Computed values

1. Na2CdSi in F-43m, #216: PET-MAD-S 1.6 (machine-learned potential) frequency of the lowest Γ-point optical mode (negative values denote imaginary frequencies) 135.1 1/cm
2. SbVSe4, 2D sheet, in-plane uniaxial ε = +0.8%, ⊥ shortest lattice translation: PBEsol workfunction 5.26 eV
3. SrAgSeH in P4/nmm, #129: PET-MAD-S 1.6 (machine-learned potential) ΔEf -0.94 eV/atom
4. PbSi3C2Ge2 in P3m1, #156: PET-OMat-S (machine-learned potential) (remark: doubtful: it includes the strain energy of another functional's geometry) ΔEf 0.23 eV/atom